Calculated properties

## amorphous Ga-Zn-O with Ga:Zn = 1:5, O atom (bonded to 4 Zn; 3.26 Å from the defect) at an O vacancy holding two H (charge 0; as two H on metals; the missing O was bonded to 4 Zn; nearest metals Zn at 2.0 Å, Zn at 2.1 Å, Zn at 2.4 Å, Zn at 2.8 Å and Zn at 2.9 Å)
LAK on r2SCAN geometries results
remark: such values missed their lab check; a learned potential made the glass; includes a lasting rearrangement of the glass
C_Q(¹⁷O): 1.87 MHz

## shorted FeCAP made of (001)-oriented Pca21 Hf0.5Zr0.5O2 and Mo(110) electrodes, 8 cation planes thick, ordered alloy, bcc Mo strained to fit the film, abrupt single-domain model, polarization counted from cubic fluorite, polarized from bottom to top, with one added O atom in the top electrode, one per 79 Å², neutral cell, planes counted from the interface that the polarization points away from
r2SCAN+rVV10 results
remark: not checked against measurements
g(EF) for cation layer 1: 0.091 per eV per cation
g(EF) for cation layer 2: 0.0054 per eV per cation
g(EF) for cation layer 3: 0.00028 per eV per cation
g(EF) for cation layer 4: 2.5e-05 per eV per cation
g(EF) for cation layer 5: 5.6e-05 per eV per cation
g(EF) for cation layer 6: 0.00066 per eV per cation